Computed values

As3 Ge1 Ir4 (#6) by DFT-r2SCAN -> E_f -0.3 eV atom⁻¹
Hf2 N8 Te1 Ti6 (#139), He interstitial defect by DFT-r2SCAN (remark: in a cell of 68 atoms) -> interstitial helium binding energy -1.75 eV, lattice volume expansion due to a single helium interstitial 7.7 Å³
LiCr2N3 (P-3m1), neutral N vacancy by DFT-r2SCAN -> net moment change per monovacancy (ΔM_vac) 0.73 Bohr magnetons
Ba26 N1 O26 Tm1 (#225) by DFT-PBEsol -> E_f -2.6 eV atom⁻¹
Be2 Mg1 O10 Si2 Y2 (#14) by DFT-r2SCAN -> average volume per atom 10 Å³/atom
(010)-oriented Ir1 Ru2 W1 surface (#63) by DFT-r2SCAN -> surface energy 3.1 J m⁻²
Cu1 Ga3 Nd2 (#44) by DFT-r2SCAN -> modulus of rigidity (G) 40 GPa, elastic modulus 102 GPa
Ba4 In1 Ir3 Ni2 (#10) by DFT-r2SCAN -> compression modulus 28 GPa
Ag2CdSiSe2S2 (C2) by DFT-r2SCAN -> modulus of rigidity (G) 16 GPa, elastic modulus 43 GPa
Na3 Pd13 Si2 (#123) by DFT-r2SCAN -> E_f -0.3 eV atom⁻¹
Fr1 Mg1 Sb1 (#129) by DFT-r2SCAN -> average volume per atom 38 Å³/atom
TlGa2N3 (Cmc21) by DFT-r2SCAN -> volumetric mass density 8.15 g/cm³, ΔE vs. competing phases 310 meV per atom, energy of cohesion 3.82 eV atom⁻¹
α′-FeCo by DFT-r2SCAN -> average formation energy E_f for a vacancy set 2.02 eV
Br1 C9 Cl1 Mg10 N18 (#164) by r2SCAN+rVV10 -> total magnetic moment per atom 0.0 Bohr magnetons per atom
orthorhombic cadmium tin nitride by DFT-HSE06 -> calculated band gap 0.8 eV
Hf1 N9 Sc2 Zr6 (#162) by DFT-r2SCAN -> total magnetic moment per atom 0.0 Bohr magnetons per atom